{"compound": "As1 C4 P1 Sb2 Sc8", "space_group": "No. 44", "method": "r2SCAN meta-GGA", "volume [Å3/atom]": 17}
{"compound": "Mg5 Si3 Sr2", "space_group": "No. 99", "system": "neutral Si vacancy (V_Si) (site 2 of 3), 30 atoms per supercell", "method": "HSE06 hybrid DFT", "DOS within ~0.4 eV of E_F [states/eV per atom]": 0.209}
{"compound": "N2 Nb1 V1", "space_group": "No. 44", "system": "(100) face, 5.7 Å thin film", "method": "DFT (PBEsol)", "average nearest-neighbor distance [angstrom]": 2.016, "slab thickness between the outermost nuclei [angstrom]": 4.203, "smallest interatomic separation [angstrom]": 1.948}
{"compound": "L12 Fe₃Pt", "measured": "saturation moment per atom = 2.24 μB (Cu3Au type, 0 K, ordered state)", "method": "r²SCAN+rVV10", "net spin moment [μ_B/atom]": 2.3}
{"compound": "N1 Pu1 Te1", "space_group": "No. 129", "method": "HSE06+D3(BJ)", "largest atomic spin magnetic moment [Bohr magnetons]": 3.798}
{"compound": "Ag1 Au1 Ta1", "space_group": "No. 129", "method": "HISS", "DOS within ~0.2 eV of E_F [states/eV per atom]": 0.307}
{"compound": "Co1 Fe3", "space_group": "No. 129", "system": "(100) face, 7.0 Å thin film", "method": "DFT (PBEsol)", "work function [eV]": 4.0}
{"compound": "B2 Mn2 Y1", "space_group": "No. 139", "system": "(100) face, 6.9 Å thin film", "method": "DFT-LDA", "DOS within ~0.2 eV of E_F [states/eV per atom]": 1.024, "spin polarization ratio near the Fermi energy [%]": -10.54, "largest atomic spin magnetic moment [Bohr magnetons]": 2.852}
{"compound": "Ge2 Pb1 Sn1 Ti4", "space_group": "No. 10", "method": "r²SCAN+SOC", "DOS within ~0.4 eV of E_F [states/eV per atom]": 0.626}
{"compound": "Br1 Cl1 Zr1", "space_group": "No. 11", "method": "HSE06+D3", "average interlayer distance d [angstrom]": 6.808}
{"compound": "Al2 Ga1 In1 N4", "space_group": "No. 112", "system": "Mg at the In position (Mg_In), 1/4 substitution", "method": "r2SCAN meta-GGA", "ΔE_sub [eV]": 0.1}
{"compound": "Ag1 Au1 Mg2", "space_group": "No. 123", "system": "neutral Ag vacancy (V_Ag), 32-atom cell, chemical potentials of the pure elements", "method": "DFT (PBEsol)", "E_f [eV]": 0.6}
{"compound": "Cr1 N6 Ti5", "space_group": "No. 12", "system": "(010) face, 4.4 Å thin film", "method": "HSE06 hybrid DFT", "remark": "not the ground state", "DOS within ~0.2 eV of E_F [states/eV per atom]": 0.261, "spin polarization ratio near the Fermi energy [%]": -57.37, "largest atomic spin magnetic moment [Bohr magnetons]": 2.335}
{"compound": "TiSi3O8", "space_group": "P3", "method": "HSE06 hybrid DFT", "computed widest gap in the density of states around E_F [eV]": 6.253, "computed electronic gap between occupied and empty levels [eV]": 6.253}
{"compound": "C1 Hf2 N1", "space_group": "No. 141", "system": "O at the N position (O_N), 1/8 substitution", "method": "r2SCAN meta-GGA", "ΔE_sub [eV]": -1.4}
{"compound": "Al5 Cu2 Ni1 Ru2", "space_group": "No. 8", "method": "optB86b-vdW", "remark": "doubtful: it includes the strain energy of another functional's geometry", "formation enthalpy [eV atom⁻¹]": -0.3}
{"compound": "Ca2 Ge1 Rh1 Sn1", "space_group": "No. 12", "method": "DFT (PBEsol)", "lowest zone-center optical phonon frequency (negative if imaginary) [cm^-1]": 69.53}
{"compound": "Al1 As1 Se3", "space_group": "No. 12", "system": "Te at the Se position (Te_Se) (next to 2 Al and 1 As), 1/18 substitution", "method": "DD-PBE0", "computed widest gap in the density of states around E_F [eV]": 1.259, "computed electronic gap between occupied and empty levels [eV]": 1.259}
{"compound": "Ga1 Mg1 N4 P1 Zn1", "space_group": "No. 7", "method": "DFT (PBEsol)", "longitudinal wave velocity of the polycrystalline aggregate [km/s]": 7.990, "speed of sound (shear waves, polycrystal) [km/s]": 4.439, "Debye temperature derived from elastic moduli [K]": 666.3}
{"compound": "orthorhombic perovskite barium titanium oxide", "measured": "BaTiO3 (tetragonal, P4mm): band gap = 3.3 eV", "method": "HSE06 hybrid DFT", "computed widest gap in the density of states around E_F [eV]": 3.836, "computed electronic gap between occupied and empty levels [eV]": 3.836}
{"compound": "Al3 Co1 Ni2 Ru2", "space_group": "No. 160", "system": "(112̄0) face, 4.1 Å thin film", "method": "DFT (PBEsol)", "DOS within ~0.2 eV of E_F [states/eV per atom]": 0.954, "spin polarization ratio near the Fermi energy [%]": -17.26, "largest atomic spin magnetic moment [Bohr magnetons]": 1.719}
{"compound": "Ag2 Cu3", "space_group": "No. 123", "method": "r2SCAN meta-GGA", "DOS within ~0.2 eV of E_F [states/eV per atom]": 0.289}
{"compound": "C1 Ge1 Si7 Sn1", "space_group": "No. 8", "method": "mBEEF", "remark": "doubtful: it includes the strain energy of another functional's geometry", "excess enthalpy over a mechanical mixture of Cm SnSi₈C and Cm SnGe₈C [meV per atom]": -9.763}
{"compound": "NaPSe3", "space_group": "C2/m", "system": "(010) surface, 11.5 Å film", "method": "HSE06 hybrid DFT", "electron affinity [eV]": 3.0}